Calculated properties

Task: estimate the r2SCAN meta-GGA result for an In atom (bonded to 5 O; 3.51 Å from the defect) at interstitial H (charge -1; as H on metal; nearest metals Zn at 1.6 Å, Zn at 1.7 Å, Ga at 2.7 Å, In at 2.9 Å and In at 3.3 Å) in amorphous InGaZnO4 generated with a cooling rate of 3 K/ps (remark: not checked against measurements; a learned potential made the glass; usually not the lowest form at this charge; without the cell's charged background, about 0.2 eV higher per unit of positive charge; with the core hole its sign may differ).
Answer: initial-state In 1s core-level shift (CLS) from the mean In binding energy in the defect-free film -0.31 eV and initial-state contribution to the In 1s binding energy shift, referenced to the same atom with no defect present -0.07 eV